First-principles data

The (10-10) surface of wurtzite InP (space group P63mc) (3.6 Å film) was studied in PBEsol, where its electron affinity χ equals 3.56 eV. When InP (zinc blende, F-43m) is measured, the electron affinity is 4.38 eV (300 K).
the disodium tetrasulfide(110) surface (space group I-42d) (10.3-Å-thick slab) was studied in PBE, where its electron affinity χ equals 3.63 eV.
Within r2SCAN+rVV10, the (11-20) surface of MgZnO2 (space group P3m1) (8.2 Å film) is found to have an electron affinity χ of 3.44 eV.
the MgCd2SeTe2(11-20) surface (space group P3m1) (8.9-Å-thick slab) was studied in LDA, where its electron affinity χ equals 4.14 eV.
Within PBE, the half-Heusler yttrium platinum antimonide(110) surface (4.6-Å-thick slab) is found to have an electron affinity χ of 3.30 eV.
Within LAK, a sheet of Bi2S3 is found to have an electron affinity χ of 5.09 eV.
Within PBE, the TaSiC2(10-10) surface (space group P63mc) (5.5-Å-thick slab) is found to have an electron affinity χ of 4.80 eV.
Within PBE, the hexagonal caesium magnesium chloride(11-20) surface (space group P63/mmc) (14.9-Å-thick slab) is found to have an electron affinity χ of 2.08 eV.